Simulation summary

C$_{3}$Ge$_{3}$Si$_{4}$Sn$_{2}$ (space group P3m1), +1.2% biaxial strain in the (0001) plane; rev-vdW-DF2; lattice constant a: 3.427 Å; cell parameter along the c axis: 21.04 Å; volumetric mass density: 4.683 g/cm3; average nearest-neighbor distance ⟨d$_{NN}$⟩: 2.172 Å; longest Ge bond length in the first coordination shell: 2.452 Å; out-of-plane strain normal to (0001): -0.415 %
CaCu$_{3}$Ti$_{4}$O$_{12}$ (CCTO) (space group Im$\bar{3}$), +1.5% biaxial strain in the (001) plane, other dimensions held; SevenNet-0 (machine-learned potential); strain-induced change in total energy: 6.731 meV/atom; avg. in-plane stress (+ = tension): 6.694 GPa
HNaO$_{4}$Te (space group P2$_{1}$/c); MACE-MPA-0 (machine-learned potential); compression modulus: 20 GPa
O$_{4}$SiSn (space group C2), at 4.5 GPa; PBE+D3(BJ); electron effective mass: 0.56 m_0
Na$_{2}$OsS$_{4}$ (space group P$\bar{6}$2m); SevenNet-l3i5 (machine-learned potential); ΔH$_{f}$: -0.43 eV atom⁻¹
NbSi$_{6}$Ta$_{2}$ (space group C222), +2% biaxial strain in the (001) plane; BLYP; mean density of states in a window of roughly ±0.2 eV centred on E$_{F}$: 0.328 states/eV per atom
NbO$_{8}$Ti$_{3}$ (space group C2/m), -2.4% biaxial strain in the (001) plane; GFN1-xTB (tight binding); mean density of states in a window of roughly ±0.4 eV centred on E$_{F}$: 0.385 states/eV per atom; strain-induced change in total energy: 7.825 meV/atom; avg. in-plane stress (+ = tension): -5.724 GPa
AlCu$_{4}$In$_{3}$O$_{8}$ (space group C2/m); DFT (LDA); ΔH$_{f}$: -1.51 eV atom⁻¹
GdPt$_{2}$Rh$_{2}$ (space group Fddd); PBE+U; theoretical E$_{CBM}$ − E$_{VBM}$ over the mesh k-points only (may exceed the true E$_{g}$, taken as 0 if below 0.1 eV): 0.00 eV
In$_{2}$PSb (space group R3m); PET-MAD-S 1.6 (machine-learned potential); second-order elastic constant C$_{44}$: 21.09 GPa
L12 FePd$_{3}$; DFT (r2SCAN) (remark: without LO-TO splitting); top zone-centre optical mode: 218 cm^-1
Se (selenium) (space group P3$_{1}$21), +1% biaxial strain in the (0001) plane; PBE+D3(BJ); out-of-plane strain normal to (0001): -0.512 %
GaInTe$_{2}$ (space group I222); DFT (PBE); volume: 31.0 Å3/atom
N$_{3}$TiZr$_{2}$ (space group P$\bar{3}$m1); DFT (PBEsol); mean density of states in a window of roughly ±0.2 eV centred on E$_{F}$: 0.340 states/eV per atom
CsCl-type YZn, +1% biaxial strain in the (111) plane; DFT (r2SCAN); mean density of states in a window of roughly ±0.2 eV centred on E$_{F}$: 0.910 states/eV per atom; mean magnitude of the group velocity on the Fermi surface: 3.836 10⁵ m/s; strain-induced change in total energy: 1.992 meV/atom; avg. in-plane stress (+ = tension): 1.417 GPa
La2RuTiO6 (space group R-3); DFT (PBE); theoretical bandgap energy: 0.90 eV
Bi3SbTe6 (space group R3m), -1% biaxial strain in the (0001) plane; DFT (r2SCAN); theoretical smallest direct gap: 0.642 eV
AlO$_{6}$Y$_{3}$ (space group R3), -1.6% biaxial strain in the (0001) plane; DFT (PBEsol); strain-induced change in total energy: 7.149 meV/atom; avg. in-plane stress (+ = tension): -5.603 GPa
AgCuNiSn (space group Pmn2$_{1}$); rev-vdW-DF2; volume: 15.1 Å3/atom
AlCuNi (space group Imm2); DFT (PBE); ΔH$_{f}$: -0.35 eV atom⁻¹
Zn6S5Se (space group P3m1); PET-MAD-S 1.6 (machine-learned potential); volume: 20.1 Å3/atom
GePb$_{14}$Sn (space group P$\bar{4}$m2); TPSS (remark: doubtful); mean density of states in a window of roughly ±0.4 eV centred on E$_{F}$: 0.358 states/eV per atom
AlCdGaSe$_{4}$ (space group I$\bar{4}$), on the lattice of ZnGaAlSe4; DFT (PBEsol); ε(0): 10.2
MoS$_{2}$ (molybdenum disulphide), free-standing 2D crystal; rev-vdW-DF2; theoretical smallest direct gap: 1.754 eV
α-quartz GeO2 (space group P3121); DFT (PBE); compression modulus: 38 GPa; vs measured: bulk modulus 35 GPa (quartz)
BBe$_{2}$F$_{2}$LiO$_{3}$ (space group R32); AM05 (remark: doubtful); harmonic mean of the directional hole effective masses: 2.236 m_0
GeSi$_{3}$ (space group P3m1), -0.8% uniaxial strain along [0001]; DFT (PBEsol); minimum optical phonon frequency ω$_{min}$ at the Γ point (imaginary modes negative): 77.16 cm^-1
VCoSi (space group F-43m); PET-OMat-S (machine-learned potential) (remark: without LO-TO splitting); top zone-centre optical mode: 356 cm^-1
Al$_{2}$GaInSe$_{6}$ (space group P$\bar{3}$m1); optB88-vdW; volume: 25.0 Å3/atom
Au$_{3}$InSn$_{4}$ (space group P$\bar{3}$m1), -2.25% biaxial strain in the (11-20) plane; PET-MAD-S 1.6 (machine-learned potential); volume: 24.1 Å3/atom
CoNi$_{3}$Si$_{2}$ (space group Pmc2$_{1}$); SCAN; theoretical bandgap energy: 0.00 eV
Ge$_{5}$N$_{8}$Si (space group I$\bar{4}$), +1.5% biaxial strain in the (001) plane; DFT (PBEsol); avg. in-plane stress (+ = tension): 3.872 GPa